First-principles data

With MACE-MPA-0 (machine-learned potential), we obtain for S substituting for O in Li5AuO4 (space group C2/m) (1 in 16) a ΔE_sub of 2.6 eV.
Calculations on Pt substituting for Rh in IrRhZnAl (space group F-43m) (1 in 8) with LDA (remark: doubtful: it includes the strain energy of another functional's geometry) yield a ΔE_sub of -0.3 eV.
With r²SCAN, we obtain for an Al-for-Ti substitution (AlTi) (15-fold site) in Ti₂Nb₄Co₇ (space group R3m) (1 in 8) (remark: doubtful) a ΔE_sub of 0.0 eV.
With PET-MAD-S 1.6+D3(BJ) (machine-learned potential), we obtain for a P-for-S substitution (PS) (site 3 of 6) in Bi₃InS₆ (space group Cm) (1 in 18) a ΔE_sub of 1.7 eV.
With r2SCAN+rVV10, we obtain for an Al-for-Cd substitution (AlCd) in ordered Cd₀.₅Zn₀.₅S₀.₂₅Se₀.₇₅ (space group Amm2) (1 in 8) a ΔE_sub of 0.5 eV.
With r²SCAN, we obtain for a Ca-for-Mg substitution (CaMg) in NiAs-type magnesium telluride (1 in 24) a ΔE_sub of -1.6 eV.
Calculations on a Sc-for-Hf substitution (ScHf) in hafnium ditelluride (space group P6₃mc) (1 in 8) with PET-OMat-S (machine-learned potential) (remark: doubtful: it includes the strain energy of another functional's geometry) yield a ΔE_sub of -0.6 eV.
With HSE, we obtain for an In-for-Cd substitution (InCd) in RaCd₂Sb₂ (space group P-3m1) (1 in 12) (remark: doubtful: it includes the strain energy of another functional's geometry) a ΔE_sub of 0.7 eV.
With SevenNet-0 (machine-learned potential), we obtain for a Cd-for-Ga substitution (CdGa) (next to 1 Ga, 5 Hf and 3 Zn) in Hf₃ZnGa₃ (space group C2/m) (1 in 18) a ΔE_sub of 0.9 eV.
Calculations on an In-for-Ta substitution (InTa) in Sr₂ZrTaO₆ (space group P-1) (1 in 4) with GGA-PBEsol yield a ΔE_sub of 2.1 eV.
Calculations on a Mg-for-Au substitution (MgAu) in Ag₃AuSe₂ (space group I4₁32) (1 in 4) with GGA-PBEsol yield a ΔE_sub of -0.8 eV.
Calculations on an I-for-Te substitution (ITe) (site 2 of 4) in CdHg₂Te₃ (space group Pmm2) (1 in 12) with r2SCAN+D4 (remark: doubtful) yield a ΔE_sub of 0.1 eV.
Calculations on an Al-for-Ge substitution (AlGe) (next to 3 Ir and 6 Mg) in MgIrGe (space group P-62m) (1 in 9) with r²SCAN yield a ΔE_sub of 0.1 eV.
Calculations on a Ge-for-As substitution (GeAs) (site 3 of 3) in ordered InP₀.₅As₀.₃₇₅Sb₀.₁₂₅ (space group P3m1) (1 in 9) with LDA (remark: doubtful: it includes the strain energy of another functional's geometry) yield a ΔE_sub of 1.0 eV.
Calculations on Te substituting for Se in YTlSSe (space group P63mc) (1 in 8) with SevenNet-l3i5 (machine-learned potential) yield a ΔE_sub of 0.7 eV.
With GGA-PBEsol, we obtain for an In-for-Si substitution (InSi) in Sc₄Ga₃Si (space group Pmm2) (1 in 4) a ΔE_sub of 1.3 eV.
Calculations on a Bi-for-Si substitution (BiSi) in B20 nickel monosilicide (1 in 16) with GGA-PBEsol yield a ΔE_sub of 3.2 eV.
Calculations on a Ca-for-La substitution (CaLa) (8-fold site) in monoclinic lanthanum oxyorthosilicate (1 in 8) with r²SCAN yield a ΔE_sub of 4.2 eV.
Calculations on an Ag-for-Pt substitution (AgPt) in Ti₃Pt (space group Pm-3n) (1 in 8) with PET-OMat-S (machine-learned potential) yield a ΔE_sub of 2.8 eV.
With optPBE-vdW, we obtain for an As-for-Si substitution (AsSi) (next to 6 Pt and 3 Ti) in Ti₃Pt₄Si₄ (space group C2/m) (1 in 12) (remark: doubtful: it includes the strain energy of another functional's geometry) a ΔE_sub of 1.3 eV.
Calculations on Se substituting for S in Ag2CuSbS4 (space group I-42m) (1 in 16) with PET-OMat-S (machine-learned potential) yield a ΔE_sub of 0.1 eV.
Calculations on a Pt-for-Rh substitution (PtRh) in MnRhCoGe (space group F-43m) (1 in 8) with GGA-PBEsol yield a ΔE_sub of 0.4 eV.
Calculations on a Bi-for-Se substitution (BiSe) (site 3 of 4) in ordered HfS₀.₈Se₀.₈Te₀.₄ (space group Cm) (1 in 8) with r2SCAN+D3(BJ) yield a ΔE_sub of 3.0 eV.
Calculations on a Ni-for-Ag substitution (NiAg) in Mg₄Pt₂Ag (space group R-3m) (1 in 4) with r²SCAN yield a ΔE_sub of 0.4 eV.